Simulation summary

the gas-phase dissociative electron attachment e⁻ + PCl2(OSiMe3) → PCl(OSiMe3)⁻ + Cl by ωB97M-V//ωB97X-D3(BJ) (remark: not checked against measurements) -> thermochemical threshold energy at 0 K 2.55 eV
process GeHBr(g) + e⁻ → GeBr(g) + H⁺(g) + 2e⁻ by ωB97M-V//ωB97X-D3(BJ) (remark: not checked against measurements) -> thermochemical threshold energy at 0 K 16.20 eV
the gas-phase dissociative ionization e⁻ + CrO2H(OiPr) → CrO2(OiPr)⁺ (rearranged) + H + 2 e⁻ by ωB97M-V//ωB97X-D3(BJ) (remark: not checked against measurements) -> thermochemical threshold energy at 0 K 10.41 eV
electron-attachment-induced cleavage of vapor-phase SnH2(CF3) into neutral SnH(CF3) and the atomic hydrogen anion by r2SCAN-D4//ωB97X-D3(BJ) (remark: not checked against measurements) -> thermochemical threshold energy at 0 K 1.33 eV